Calculated properties

- bare Ru(0001) surface, reaction TiI4 → TiI3* + I*, 1.01 nm² cell, gas at 10 Pa: transition-state theory on rev-vdW-DF2//r2SCAN+rVV10 (remark: this method missed its lab check on sticking probabilities; a lower path may exist) base-10 logarithm of the reactive sticking coefficient, 250 °C 0.0
- tetragonal RuZn₃ [I4/mmm]: rev-vdW-DF2 (remark: not checked against measurements) E_f -0.1 eV atom⁻¹
- unsupported (111) nanosheet comprising 5 cationic layers of orthorhombic Pca21-HfO₂, polar axis c, at -3% biaxial strain, with 1 × (OH⁻ added on the positive face and H⁺ added on the negative face) per 42 Å² cell: one-shot HSE06 on r2SCAN+rVV10 orbitals and geometries (remark: not checked against measurements; rough, as the bare film leaves this phase) H₂O uptake energy of the bare film, normalised to the number of charge pairs placed on its faces (negative if favourable) -1.726 eV
- wurtzite gallium mononitride, nearest-neighbor As_N–V_N pair, charge +1, atom: N with 4 Ga at 1.90 to 2.00 Å, 3.2 Å from the defect: PBEsol ΔSCF on r2SCAN geometries (remark: such values missed their lab check) N 1s core-electron binding energy shift (ΔCEBE) relative to the pristine lattice 0.58 eV